Task: estimate the PBEsol result for ScBP2 (space group P3m1).
Answer: density 3.120 g/cm³, nearest-neighbor distance averaged over all atoms 2.112 Å, unit-cell parameter a 3.169 Å, lattice parameter c 7.202 Å and mean first-shell distance ⟨R⟩ for the P site 1.949 Å